First-principles data

r2SCAN run on triclinic BaCa2ZnF8 (space group No. 2) finished: size of the Ca NMR quadrupolar coupling C_Q = 2.26 MHz, highest ν_NQR(Ca) = 0.485 MHz, Zn-site V_zz = 11.6 ×10²¹ V/m², EFG asymmetry parameter η at the Zn site = 0.47, size of the Zn NMR quadrupolar coupling C_Q = 34.3 MHz, highest ν_NQR(Zn) = 9.90 MHz
r2SCAN run on rhombohedral rubidium hexafluororuthenate(V) (space group No. 166) finished: volume = 16.2 Å³ per atom